When a vacant carbon site (Va_C) in 4H-silicon carbide [P63mc, No. 186] (4H polytype, charge +1, spin 1/2, on the quasi-cubic site of C, about Cs symmetry, nucleus: C with 4 Si at 1.85 to 1.90 Å, 1.85 Å from the atom with the most spin, mean of 2 alike) is calculated with hybrid DFT (HSE06), the carbon-13 contact hyperfine coupling is 22.4 MHz, the anisotropic ¹³C HFC A_aniso (A∥ = A_iso + 2A_aniso) is 3.21 MHz, the spin density integrated over the atom's Voronoi cell is 0.034 electrons, the PAW-sphere s spin population of the atom is 0.004 electrons and the site-projected net spin of p character (PAW sphere) is 0.015 electrons. When the nitrogen interstitial (N_i) in C (carbon) [Fd-3m, No. 227] (charge 0, spin 1/2, about C2v symmetry, nucleus: C with 4 C at 1.50 to 1.55 Å, 2.22 Å from the atom with the most spin, mean of 4 alike) is calculated with DD-PBE0 on HSE06 geometries, the carbon-13 contact hyperfine coupling is 37.1 MHz, the anisotropic ¹³C HFC A_aniso (A∥ = A_iso + 2A_aniso) is 3.72 MHz and the spin density integrated over the atom's Voronoi cell is 0.031 electrons.